orthorhombic BaAl<sub>2</sub>Si<sub>2</sub>(001) in Pnma, no. 62, top layer Ba, then Si | DFT (r2SCAN) | work function 2.92 eV